Computed values

With PET-OMAD-S (machine-learned potential), we obtain for BiYK<sub>2</sub>S<sub>4</sub> [P2/m] (remark: without LO-TO splitting) a maximum zone-center phonon frequency (no LO-TO splitting) of 258 1/cm.